Within r2SCAN+rVV10, the reaction Hf(NMe2)4 → C8H23HfN4* + H* (by C-H scission; Hf(NMe2)4 = tetrakis(dimethylamido)hafnium) at a full inhibitor layer of isopropanol (bound by iPrOH → C3H7O* + ½ H2; 3.8 per nm²) on clean Ru(0001) (1.57 nm² cell) (remark: not checked against measurements; the inhibitors move aside, over an unknown barrier) is found to have a reaction energy (from the separated reactants to the adsorbed products) of -0.33 eV.

Within RPBE//r2SCAN+rVV10, the reaction H* + H* → H2(g) (recombinative desorption) at two neighbouring atoms of a step's edge (Si-H and Si-H) on H-covered Si(001)-2×1 with unrebonded SB steps (4.73 nm² cell) (remark: not checked against measurements; its electronic state is in doubt) is found to have a reaction energy (to the adsorbed products, before desorption) of 2.07 eV and a desorption energy of the gaseous product of -0.03 eV.

The reaction O-H* + MoO2Cl2 → O-MoO2Cl* + HCl at a full inhibitor layer of bis(dimethylamino)dimethylsilane (bound by SiMe2(NMe2)2 + H* → SiC4H12N* + C2H7N; 2.1 per nm²), less one molecule per cell, on amorphous SiO2 with 4.1 OH per nm² (1.45 nm² cell) was studied in HSE06-D3(BJ)//r2SCAN+rVV10 (remark: not checked against measurements; one patch of a glass that a learned potential made; the reference layer relaxed to a lower form; the slab has a lower form), where its reaction energy (from the separated reactants to the adsorbed products) equals -0.07 eV and its reaction energy (from the separated reactants to the separated products) equals 0.20 eV.

The reaction MoO2Cl2 → MoO2Cl* + Cl* at a full inhibitor layer of acetylacetone (enol) (bound by Hacac → C5H7O2* + ½ H2; 2.4 per nm²) on clean Pt(111) (1.67 nm² cell) was studied in optB88-vdW//r2SCAN+rVV10 (remark: not checked against measurements; the inhibitors move aside, over an unknown barrier), where its reaction energy (from the separated reactants to the adsorbed products) equals -0.73 eV.

scission of surface-bound CH3OH into surface-bound CH3 and OH on Mo(110) predosed with F to 7.1 atoms/nm² (1.12 nm² cell) was studied in rev-vdW-DF2 (remark: not checked against measurements; the layer rearranges into a higher form than its reference, and a lower one may exist), where its reaction energy (each species adsorbed separately) equals -1.22 eV.

the reaction Al(iPr-amd)Cl* → Al(iPr-amd)* + Cl* on Al-terminated θ-CuAl2(001) (iPr-amd: N,N'-diisopropylacetamidinate) was studied in optB88-vdW//rev-vdW-DF2 (remark: this method puts whole depositions too far uphill), where its reaction energy (each species adsorbed separately) equals 0.49 eV.

CH3NH(ads) → CH3N(ads) + H(ads) on Al-terminated Al3Ti(110) was studied in r2SCAN+rVV10//rev-vdW-DF2 (remark: not checked against measurements), where its reaction energy (each species adsorbed separately) equals -0.07 eV.

CH2OH* dissociation into CH2* and OH* on Rh(111) was studied in optB88-vdW//rev-vdW-DF2 (remark: not checked against measurements), where its reaction energy (each species adsorbed separately) equals -0.17 eV.

The reaction MoCl5 → MoCl4* + Cl* at a full inhibitor layer of butanethiol (bound by BuSH + OH* → C4H9S* + H2O; 4.1 per nm²) on a-WO3 surface (4.1 OH nm⁻²) representing the native oxide of tungsten (1.46 nm² cell) was studied in rev-vdW-DF2//r2SCAN+rVV10 (remark: not checked against measurements; one patch of a glass that a learned potential made), where its reaction energy (from the separated reactants to the adsorbed products) equals -0.72 eV.

The reaction SiH3Cl → SiH3* + Cl* on amorphous Al2O3 with 7.2 OH per 100 Å² of surface (1.11 nm² cell) was studied in optB88-vdW//r2SCAN+rVV10 (remark: not checked against measurements; a product has no bond to the surface, and might desorb; one patch of a glass that a learned potential made; the slab has a lower form), where its reaction energy (from the separated reactants to the adsorbed products, with the surface annealed) equals -1.07 eV.

Within RPBE//rev-vdW-DF2, the surface reaction CH3NHCH2_ads → CH3NHCH_ads + H_ads on CoAl(110), Al/Co termination (remark: not checked against measurements) is found to have a reaction energy (each species adsorbed separately) of -0.29 eV.

Within r2SCAN+rVV10//rev-vdW-DF2, the elementary step CCHCHCHC* + * → CCHCHCC* + H* on Cu(111) (remark: not checked against measurements) is found to have a reaction energy (each species adsorbed separately) of 0.50 eV.

Within RPBE//rev-vdW-DF2, the surface reaction CHCHC(ads) → C2H2(ads) + C(ads) on Mo/N-terminated β-Mo2N(001) (remark: not checked against measurements) is found to have a reaction energy (each species adsorbed separately) of -0.77 eV.

the reaction Al(C2H5)3* + IrCl(CO)3* → Al(C2H5)3Cl* + Ir(CO)3* on the Al/Ir-terminated IrAl(110) surface was studied in optB88-vdW//rev-vdW-DF2 (remark: this method puts whole depositions too far uphill; a bond is so stretched that an adsorbate may be little more than its pieces), where its reaction energy (each species adsorbed separately) equals -0.34 eV.

Within r2SCAN+rVV10//rev-vdW-DF2, the reaction CH2OH* → HCHO* + H* on Al/Rh-terminated RhAl(110) (remark: not checked against measurements) is found to have a reaction energy (each species adsorbed separately) of -0.43 eV.

Within optB88-vdW//rev-vdW-DF2, the reaction Al(EtCp)(CH3)* → Al(CH3)* + (EtCp)* on Al-terminated RuAl(100) (remark: this method puts whole depositions too far uphill) is found to have a reaction energy (each species adsorbed separately) of 0.37 eV.

Within rev-vdW-DF2//r2SCAN+rVV10, the reaction Mo(CO)6 → Mo(CO)5* + CO* at a full inhibitor layer of 2,2,6,6-tetramethyl-3,5-heptanedione (enol) (bound by Hthd → C11H19O2* + ½ H2; 1.3 per nm²), less one molecule per cell, on clean W(110) (1.48 nm² cell) (remark: not checked against measurements) is found to have a reaction energy (from the separated reactants to the adsorbed products) of -5.18 eV.

Within rev-vdW-DF2, the reaction Ru(chd)(CO)3* → Ru(CO)3* + chd* on Ru/Si-terminated CsCl-type RuSi(110) (chd: 1,3-cyclohexadiene) (remark: this method puts whole depositions too far uphill) is found to have a reaction energy (each species adsorbed separately) of -2.06 eV.

the reaction SiCl3I* → SiCl2I* + Cl* on Ni-terminated δ-Ni2Si(100) (axes b < a < c) was studied in rev-vdW-DF2 (remark: not checked against measurements; a bond is so stretched that an adsorbate may be little more than its pieces), where its reaction energy (each species adsorbed separately) equals -1.51 eV.

The etch step *ReF2 + *F → ReF3(g) (the Re is an adatom, and takes F from the terrace) on Re(0001) with 3.8 F per nm² on its terrace (1.05 nm² cell) was studied in RPBE//r2SCAN+rVV10 (remark: not checked against measurements; the open-shell product is less sure), where its reaction energy (to the separated products) equals 3.58 eV.

Within r2SCAN+rVV10//rev-vdW-DF2, SiH4* → SiH3* + H* on the Si-terminated tetragonal MoSi2(112) surface (remark: not checked against measurements) is found to have a reaction energy (each species adsorbed separately) of -1.25 eV.

the reaction H2* + Cl* → HCl* + H* on Si-terminated C54-TiSi2(111) was studied in RPBE//rev-vdW-DF2 (remark: not checked against measurements), where its reaction energy (each species adsorbed separately) equals 0.56 eV.

The reaction SnCl4(g) + H* → SnCl3* + HCl(g) (exchange with a surface group; the two bonds swap partners) at a surface Ge atom next to Ge on H-covered Si(001)-2×1 (2.36 nm² cell) was studied in HSE06-D3(BJ)//r2SCAN+rVV10 (remark: not checked against measurements; other bonds change too), where its reaction energy (from the separated reactants to the separated products) equals -0.80 eV, its reaction energy (from the separated reactants to the adsorbed products, before desorption) equals -1.08 eV and its desorption energy of the gaseous product equals 0.28 eV.

the elementary step CH2CHCH2* + * → CH2CCH2* + H* on Ir(111) was studied in r2SCAN+rVV10//rev-vdW-DF2 (remark: not checked against measurements), where its reaction energy (each species adsorbed separately) equals -0.11 eV.

The reaction N-H* + Ru(dmbd)(CO)3 → N-Ru(CO)3(dmbd·H)* (Ru(dmbd)(CO)3 = tricarbonyl(2,3-dimethylbutadiene)ruthenium) on non-crystalline Si3N4 with 4.3 surface NH2 and 4.3 surface NH per square nanometer (1.16 nm² cell) was studied in rev-vdW-DF2//r2SCAN+rVV10 (remark: not checked against measurements; its edge-sharing tetrahedra may be unusually reactive; one patch of a glass that a learned potential made; the slab has a lower form), where its reaction energy (from the separated reactants to the adsorbed products) equals 0.65 eV.

CHOH(ads) → HCO(ads) + H(ads) on Si-terminated Mo3Si(110) was studied in optB88-vdW//rev-vdW-DF2 (remark: not checked against measurements), where its reaction energy (each species adsorbed separately) equals -0.03 eV.

Within rev-vdW-DF2//r2SCAN+rVV10, the reaction N-H* + Ru(EtCp)2 → N-Ru(EtCp)* + EtCpH (Ru(EtCp)2 = bis(ethylcyclopentadienyl)ruthenium) on NH-terminated TiN(111) (a full NH monolayer on the sites of the next N layer) (0.93 nm² cell) (remark: not checked against measurements; the gaseous product is hardly bound there) is found to have a reaction energy (from the separated reactants to the adsorbed products) of 1.18 eV.

the elementary step HCOO* + * → CO2* + H* on Ni(111) was studied in rev-vdW-DF2 (remark: not checked against measurements), where its reaction energy (each species adsorbed separately) equals 0.16 eV.

Within optB88-vdW//rev-vdW-DF2, the reaction Al(CH3)2ClI* + TaI4* → Ta(CH3)I4* + Al(CH3)ClI* on Al-terminated Al3Ta(110) (remark: this method puts whole depositions too far uphill) is found to have a reaction energy (each species adsorbed separately) of 0.69 eV.

the reaction TiI4* + SiCl3* → TiI3* + SiCl3I* on Si-terminated TiSi(210) (axes b < c < a) was studied in r2SCAN+rVV10//rev-vdW-DF2 (remark: this method puts whole depositions too far uphill), where its reaction energy (each species adsorbed separately) equals 1.35 eV.